Computed values

Compound  Case  Theory  Remark  Result
first intermediate in the aqueous cleavage of the Ti-O bond of Ti(OH)3-OSi(OH)3 (a cluster model of a silicate of Ti) by HF with H3O⁺  3 further explicit waters, etchant at 1 mol/L, its parts already together, a path on which the metal first binds the new group; at this point: with the bond whole and a new group other than water on the metal  B3LYP-D4/C-PCM  -  Ti–O distance to the leaving group 1.795 Å; internuclear separation R(Ti–F) of the new bond 1.829 Å; bond angle between the newly attached and departing groups 138 degrees
second transition state in the aqueous cleavage of the Si-Si bond of Si(OH)3-SiH2OH (a cluster model of silicon) by HF2⁻  3 further explicit waters, etchant at 1 mol/L, associative path; at this point: Si-Si breaks  B3LYP-D4/C-PCM  -  distance between the central Si and the leaving Si 3.091 Å; imag. freq. (abs. value) 136 cm^-1
amorphous InGaZnO4 of low density (5.24 g/cm³)  Ga atom (bonded to 4 O; 3.43 Å from the defect) at interstitial H (charge +1; as a hydroxyl; nearest metals Zn at 2.5 Å, In at 2.7 Å, Ga at 3.2 Å, Ga at 3.4 Å and Zn at 3.5 Å)  r2SCAN  not checked against measurements; a learned potential made the glass; without the cell's charged background, about 0.2 eV higher per unit of positive charge; with the core hole its sign may differ  ΔEB(Ga 1s, initial state) with respect to the pristine-film Ga average 0.08 eV; initial-state Ga 1s core-level shift (CLS) from the same atom's binding energy in the pristine structure -0.08 eV
4-layer stack of WSi2N4 in AbBcBbA BcCaCcB AbBcBbA BcCaCcB stacking  sites labeled bottom to top, uppercase for anions and lowercase for cations  HSE06 on r²SCAN+rVV10 geometries  not checked against measurements  Ev(Γ) vs. top-surface vacuum level -5.401 eV; wavefunction weight on layer 1 from the bottom at the valence band edge Ev 11 %; wavefunction weight on layer 2 from the bottom at the valence band edge Ev 10 %; wavefunction weight on layer 3 from the bottom at the valence band edge Ev 74 %; wavefunction weight on layer 4 from the bottom at the valence band edge Ev 5 %; K-point conduction-band minimum (CBM) measured from the upper-surface vacuum level -2.827 eV
amorphous phase of In-Ga-Zn-O with 1:1:2 cation stoichiometry  O atom (bonded to 2 Ga and 1 Zn at 1.84 to 1.92 Å), undefected host, quenched structure no. 2  r2SCAN  such values missed their lab check; a learned potential made the glass  oxygen-17 quadrupolar coupling C_Q 3.66 MHz; asymmetry parameter η of the electric field gradient tensor 0.89
amorphous SiBCN containing 8 atomic percent hydrogen (modeled as Si28B24N54C8H10)  reaction B-N + HF → B-F + H-N of one molecule with one B-N bond, at the bond site of the lowest-energy saddle point identified  r²SCAN+rVV10  barely checked against measurements; the glass is a bond-switching model; this glass's gap and easiest reactions may be those of defects; probably about 0.2 eV too low, to judge by coupled cluster on molecules; the molecule may have easier ways to react; the attacked bond doesn't fully break  activation energy Ea from the lowest-energy pre-reaction state at the bond 0.14 eV
one Ta atom on free-standing pristine monolayer 1H-WS2  -  HSE06+rVV10 on r²SCAN+rVV10 geometries  the same calculation in r2SCAN+rVV10 missed its lab check; a lower state that displaces an atom of the sheet isn't counted  binding energy at the global-minimum site with respect to the free atom, positive if bound 2.88 eV
hafnon (HfO4Si)  oxygen vacancy next to nitrogen incorporated on the oxygen sublattice (V_O–N_O), charge 0, spin 1/2, about Cs symmetry, nucleus: O with 1 Si at 1.64 Å and 2 Hf at 2.11 to 2.24 Å, 1.64 Å from the atom with the most spin, mean of 2 alike  HSE06  this charge is never the stable one  ¹⁷O HFC principal value Aii (lowest in magnitude) -18.1 MHz; ¹⁷O principal hyperfine coupling constant (middle by magnitude) -18.5 MHz; ¹⁷O principal hyperfine coupling constant (largest in magnitude) -38.9 MHz; A_iso^core(¹⁷O) 5.18 MHz
Si dangling bond (backed by two Si and one O) near the interface of SiO2 on Si(001) under 1.5% biaxial tension  0.7 Å into the Si from interface 2, total charge 0, reaction: Si• + H2 → Si-H + H  r²SCAN + transition-state theory with a kT/h prefactor  one path at one site in one model; the released atom ends up bonded, not free; the same calculation in HSE06 missed its lab check  log10 of the zero-point-energy-corrected forward reaction frequency in Hz (s⁻¹) at 125 °C 8.6; log10 of the zero-point-energy-corrected forward reaction frequency in Hz (s⁻¹) at 400 °C 10.6; log10(k_rev/s⁻¹) with zero-point energy correction at 125 °C 7.8; log10(k_rev/s⁻¹) with zero-point energy correction at 400 °C 10.1
the gas-phase dissociative electron attachment e⁻ + HfCl3Br → HfCl2Br + Cl⁻  -  PBE0-D3(BJ)//ωB97X-D3(BJ)  not checked against measurements  thermodynamic energy threshold E_thr at 0 K 1.66 eV
reaction of adsorbed H2 with adsorbed O to give adsorbed OH and adsorbed H on Mo(110) pre-covered with 10.7 O atoms per nm²  supercell area of 1.12 nm²  r²SCAN+rVV10//rev-vdW-DF2  the same calculation in rev-vdW-DF2 missed its lab check on clean surfaces' barriers; the layer rearranges into a lower form than its reference; the layer has a lower arrangement that the search missed; the layer rearranges into a higher form than its reference, and a lower one may exist  reverse reaction barrier with respect to separately adsorbed products 1.66 eV
B19 MoRh  single-crystalline, (010) top surface, I ∥ [100], specularity parameter p = 0 at all surfaces  PBEsol + a Boltzmann size-effect model  not checked against measurements; its bulk resistivity comes from a calculation that missed its lab check; the lattice has imaginary phonons at 295 K in one or more functionals  electrical resistivity at T = 295 K for a square cross-section interconnect line with 5 nm width 21.3 micro-ohm cm; electrical resistivity at T = 295 K for a square cross-section interconnect line with 10 nm width 16.5 micro-ohm cm; electrical resistivity at T = 295 K for a square cross-section interconnect line with 20 nm width 13.9 micro-ohm cm
the reaction Mo(PF3)6(g) + 2 SiH2I2(g) → MoSi2(s) + 6 PF3(g) + 4 HI(g)  -  optB88-vdW//rev-vdW-DF2  this method missed its lab check, putting depositions too far uphill  electronic energy of reaction 4.51 eV; ΔG_rxn (200 °C, each gas at 1 bar) -1.07 eV; ΔG_rxn (300 °C, each gas at 1 bar) -2.11 eV; ΔG_rxn (400 °C, each gas at 1 bar) -3.13 eV
silver at the symmetric [-111] tilt boundary Σ7 (321) of fcc copper  solute coverage 1.05 atoms/nm²  r2SCAN  this method missed its lab check  ΔE_seg of the lowest-energy segregation site vs. the most stable bulk Cu site (negative = favourable) -0.56 eV
Σ = 3 (22-1)/(001) asymmetrical tilt boundary about [1-10] in germanium with the diamond cubic structure  -  HSE06  not checked against measurements  specific grain boundary energy 0.556 J m-2
CH3CH(CH3)NC(CH3)NC(CH2)CH3* dissociation to CH3CH(CH3)NC(CH3)NC(CH)CH3* + H* on the NiAl(110) surface exposing both Al and Ni  -  harmonic transition-state theory on rev-vdW-DF2  this method missed its lab check on barriers  log₁₀ of the forward rate constant kf (s⁻¹) at 200 °C 6.9; log₁₀ of the forward rate constant kf (s⁻¹) at 300 °C 8.1; log₁₀ of the forward rate constant kf (s⁻¹) at 400 °C 9.0; log10 of the site-normalized backward rate constant in s⁻¹ at unit coverages, 300 °C 5.8
amorphous HfO2 and amorphous SiO2 between TiN(001) electrodes with 1.7 more O per nm²  O atom (bonded to 1 H at 0.99 Å, 1 Si at 1.67 Å and 1 Ti at 2.19 Å; bonded to the added H; 2.1 Å into the amorphous SiO2 from the electrode's outer plane) at interstitial H (2.3 Å into the amorphous SiO2 from the electrode's outer plane) in a stack  PBEsol ΔSCF on r²SCAN geometries  atoms' shifts narrowly missed their lab check; one small model of the interface  defect-induced shift in the O 1s binding energy of the same atom 2.45 eV; O 1s binding-energy shift excluding final-state screening, vs. the same atom with no defect 1.34 eV; final-state (screening) contribution to the O 1s binding energy shift relative to the same atom in the defect-free structure 1.11 eV
Al-substituted m-phase HfO2 (P21/c) with an Al cation fraction of 6.25% and a compensating O-vacancy fraction of 1.56%  film constrained in plane to the (001) net of the polar phase, biaxially strained by +3%, own lowest-energy orientation, alloy modeled by one Hf30Al2O63 SQS  LDA  not checked against measurements  orientationally averaged static dielectric constant, clamped cell 17.4; out-of-plane static dielectric constant at constant strain, long and twofold axes lying in the film plane 19.2; average ion-clamped dielectric constant ε∞ 4.84; smallest principal component of the clamped static dielectric tensor 15.0; middle principal static relative permittivity at fixed strain 17.9; largest principal static dielectric constant at fixed strain 19.4
the gas-phase reaction TiH4 + H2S → TiH3(SH) + H2  -  ωB97M(2)//PBE0-D3(BJ)  not checked against measurements  ΔH(298 K) of reaction -147.6 kJ/mol
electron-impact ion-pair formation from gas-phase LaBr2(NH2) giving LaBr(NH2)⁺ and Br⁻  -  ωB97M-V//ωB97X-D3(BJ)  not checked against measurements  thermodynamic energy threshold E_thr at 0 K 6.85 eV
amorphous In-Ga-Zn oxide (In:Ga:Zn = 4:1:1)  O atom (bonded to 2 In and 2 Zn; 3.29 Å from the defect) at an O vacancy (charge 0; the missing O was bonded to 3 In; nearest metals In at 1.5 Å, In at 1.9 Å, In at 2.9 Å, In at 3.5 Å and In at 3.7 Å)  HSE06 on r²SCAN geometries  such values missed their lab check; a learned potential made the glass; the structure isn't a minimum in HSE06  oxygen-17 quadrupolar coupling C_Q 1.40 MHz
amorphous indium-gallium oxide (1:1 In:Ga)  O atom (bonded to 1 In and 2 Ga; 3.79 Å from the defect) at interstitial H (charge -1; as a hydroxyl; nearest metals Ga at 2.5 Å, In at 2.7 Å, Ga at 2.8 Å, In at 3.1 Å and Ga at 3.3 Å)  r2SCAN  such values missed their lab check; a learned potential made the glass; it may ionize in a larger cell; metals trap two of the electrons, and in HSE06 such forms are almost never as stable as charge +1; includes a lasting rearrangement of the glass  oxygen-17 quadrupolar coupling C_Q 4.22 MHz; asymmetry parameter η of the electric field gradient tensor 0.67
hydrogenated a-SiCN containing 39 atom % H (Si36N22C28H54 supercell)  one H2O molecule, at rest in the lowest-energy site of one cell, centered 2.33 Å from the nearest atom of the pristine glass, shortest contact H–N 1.98 Å  r²SCAN+rVV10  the glass is a bond-switching model; for the intact gas, which may also react with the glass  guest harm. vib. freq. (7th highest, glass fixed) 150 cm^-1; guest harm. vib. freq. (8th highest, glass fixed) 120 cm^-1; guest harm. vib. freq. (9th highest, glass fixed) 100 cm^-1
rutile-phase TiO2 containing 2 Al in place of Ti and 1 vacant O site per 12 formula units  lowest arrangement found, stress-free, space group Pm, the ideal rutile cell's axes a ≤ b, single domain at 0 K and fixed strain  r²SCAN+rVV10 with PBEsol's Born charges and ε∞  this method missed its lab check; the cell is polar, so this may be a frozen ferroelectric's response; undoped rutile TiO2 comes out much too soft  average total (electronic + ionic) dielectric constant 129; static dielectric tensor component εaa 75.4; static εr along b 75.4; static dielectric constant along c 237
the reaction CHOH* → CH* + OH* on Co/Si-terminated CoSi2(110)  -  optB88-vdW//rev-vdW-DF2  the same calculation in rev-vdW-DF2 missed its lab check  transition-state energy relative to the adsorbed reactant 0.65 eV
the reaction cyclo[CH(O)CHCHCHCH]* + O* → cyclo[CCHCH(O)CHCH]* + OH* on Ru(10-11)  -  RPBE//rev-vdW-DF2  not checked against measurements  reaction energy with each species adsorbed separately 0.55 eV
gas-phase dissociative ionization e⁻ + AsH2(tBu) → AsH(tBu)⁺ (rearranged) + H + 2 e⁻  -  CCSD(T)//ωB97X-D3(BJ)  not checked against measurements  thermodynamic energy threshold E_thr at 0 K 10.87 eV
gas-phase ion-pair formation e⁻ + C6F5 → C6F4⁺ (SMILES Fc1c#cc(F)c(F)c1F) + F⁻ + e⁻  parent molecule: pentafluorophenyl radical  r²SCAN-D4//ωB97X-D3(BJ)  not checked against measurements  thermodynamic energy threshold E_thr at 0 K 10.40 eV
TaCl3 adsorbed on the nitrogen-terminated (10-11) face of epsilon-phase TaN  -  rev-vdW-DF2  -  adsorption zero-point energy difference, adsorbed minus free state 0.03 eV; Bader charge on the adsorbate (net) -0.34 e; adsorbate-induced work function change, one adsorbate per 1.12 nm² 0.09 eV; wavenumber of the stiffest harmonic adsorbate mode 348 cm^-1
H-saturated Si(100)-2×1 (two H per dimer, one on each Si)  reaction Si-H* + SiHCl3 → Si-Cl* + SiH2Cl2 (ligand's swap with surface hydrogen), cell area 1.18 nm²  rev-vdW-DF2//r²SCAN+rVV10  not checked against measurements  energy of adsorption of the unreacted species (exothermic taken as negative) -0.34 eV; net energy change from isolated reactants to isolated products -0.03 eV; relative energy of the adsorbed product state before desorption (separated reactants = 0) -0.29 eV; desorption energy of the gaseous byproduct 0.26 eV
polar o-phase (Pca21) Hf0.75Zr0.25O2 containing uncompensated O vacancies at a site concentration of 6.25%  σ = 0, single SQS configuration, Hf24Zr8O60  r²SCAN+rVV10  not checked against measurements  cell parameter a 5.233 Å; lattice parameter b 5.027 Å; c-axis lattice constant 5.023 Å
the 180° domain wall on (11-20) in wurtzite Al0.833Mg0.083Ti0.083N  the armchair inversion boundary, one random arrangement of 240 sites  r²SCAN on r²SCAN+rVV10 geometries  not checked against measurements  domain wall energy per unit area 262 mJ/m²; mean ΔEDW,mig (flat wall, single step) 239 mJ/m²